Calculated properties

CoPtSi4 (space group P4/mmm, tetragonal) / LAK / calculated band-gap energy 0.0 eV